[DFT-LDA] TiMoN (I-4m2), +1% uniaxial strain along [001]: N(E) within ~0.2 eV of E_F = 0.511 states/eV per atom, E_strain = 0.875 meV per atom, tension-positive uniaxial stress = 2.428 GPa
[r2SCAN+rVV10] Zr4CoHg intermetallic (#97): N(E) within ~0.2 eV of E_F = 1.155 states/eV per atom
[DFT (PBEsol)] cobalt nickel germanide CoNi2Ge6 (#139): N(E) within ~0.2 eV of E_F = 0.401 states/eV per atom
[r2SCAN meta-GGA] Ga2S2Se (#164), at 1.5 GPa: N(E) within ~0.2 eV of E_F = 0.322 states/eV per atom
[PBE+U] lanthanum manganese hafnium oxide La2MnHfO6 (#123): N(E) within ~0.2 eV of E_F = 0.298 states/eV per atom, spin polarization near the Fermi level = 21.88 %, largest local spin magnetic moment μ_spin = 4.267 μB
[r2SCAN meta-GGA] Co2Ir intermetallic (#139), on the lattice of Co2Cu: N(E) within ~0.2 eV of E_F = 1.008 states/eV per atom, ⟨v_F⟩ = 3.918 10⁵ m/s, spin polarization near the Fermi level = -32.14 %, largest local spin magnetic moment μ_spin = 1.882 μB
[DFT (PBEsol)] CHfNTa (#156), on the lattice of HfWCN: N(E) within ~0.2 eV of E_F = 0.630 states/eV per atom, ⟨v_F⟩ = 3.359 10⁵ m/s
[rVV10] cerium yttrium cobalt silicide CeYCo4Si4 (#12) (remark: doubtful): N(E) within ~0.2 eV of E_F = 0.793 states/eV per atom
[DFT (PBEsol)] CCr4N3 (#65): N(E) within ~0.2 eV of E_F = 0.725 states/eV per atom, spin polarization near the Fermi level = 36.35 %, largest local spin magnetic moment μ_spin = 1.574 μB
[DFT (PBEsol)] CoGePt3Si3 (#6), at 5 GPa: N(E) within ~0.2 eV of E_F = 0.262 states/eV per atom
[r2SCAN+rVV10] Cu3In intermetallic (#164) (remark: doubtful): N(E) within ~0.2 eV of E_F = 0.292 states/eV per atom
[DFT (PBEsol)] titanium tantalum germanide TiTaGe2 (#25): N(E) within ~0.2 eV of E_F = 0.472 states/eV per atom, ⟨v_F⟩ = 5.805 10⁵ m/s
[optB88-vdW] hafnium titanium nitride HfTi2N3 (#164), +1.6% biaxial strain in the (11-20) plane: N(E) within ~0.2 eV of E_F = 0.369 states/eV per atom
[DFT-LDA] Hg2Sb2Te5 (P-3m1), -1% biaxial strain in the (0001) plane (remark: doubtful): N(E) within ~0.2 eV of E_F = 0.262 states/eV per atom
[DFT (PBE)] Li2LaIn (Fm-3m): N(E) within ~0.2 eV of E_F = 0.301 states/eV per atom, ⟨v_F⟩ = 3.632 10⁵ m/s, VRH shear modulus G = 26.65 GPa, Young's modulus (Voigt–Reuss–Hill average) = 65.03 GPa, elastic stiffness coefficient c11 = 74.34 GPa, elastic stiffness coefficient c12 = 20.92 GPa
[DFT (PBEsol)] B2 WMo (Pm-3m), started as P4/mmm: N(E) within ~0.2 eV of E_F = 0.529 states/eV per atom, VRH shear modulus G = 144.9 GPa, Young's modulus (Voigt–Reuss–Hill average) = 374.8 GPa, elastic stiffness coefficient c11 = 525.5 GPa, elastic stiffness coefficient c12 = 191.4 GPa, elastic stiffness coefficient c44 = 131.7 GPa
[PBE+D3(BJ)] Al2Se2Te (#166), on the lattice of Ga2Se2Te: N(E) within ~0.2 eV of E_F = 0.174 states/eV per atom
[DFT-LDA] C3GeSi3Sn (#156), -0.8% uniaxial strain along [11-20]: N(E) within ~0.2 eV of E_F = 0.135 states/eV per atom
[DFT (PBEsol)] Sc2TaNbSe6 (R3), +3% biaxial strain in the (0001) plane: N(E) within ~0.2 eV of E_F = 0.579 states/eV per atom
[DFT-LDA] MnP-type NiSi (Pnma), +1.6% biaxial strain in the (001) plane, other dimensions held (remark: doubtful: the k-mesh, or the interpolation on it, may be too coarse): N(E) within ~0.2 eV of E_F = 0.259 states/eV per atom
[PBE+D3(BJ)] NbTe2 (R3m): N(E) within ~0.2 eV of E_F = 0.901 states/eV per atom, ⟨v_F⟩ = 2.526 10⁵ m/s, ħω_p (directional average) = 2.660 eV, ab-plane unscreened plasma frequency = 3.206 eV, unscreened plasma frequency along c = 0.815 eV, bulk resistivity × MFP, directional mean = 19.57 10⁻¹⁶ Ω m²
[PBE+D3(BJ)] WMoP2I2 (P-6m2), at 2 GPa: N(E) within ~0.2 eV of E_F = 0.529 states/eV per atom
[BLYP] CrGeO6Sr2 (#164): N(E) within ~0.2 eV of E_F = 0.470 states/eV per atom, spin polarization near the Fermi level = 100 %, largest local spin magnetic moment μ_spin = 1.892 μB
[DFT (PBEsol)] tantalum tungsten nitride Ta2W3N5 (#8), +3% biaxial strain in the (010) plane: N(E) within ~0.2 eV of E_F = 0.434 states/eV per atom, E_strain = 44.68 meV per atom, ⟨σ_∥⟩ (tension positive) = 22.11 GPa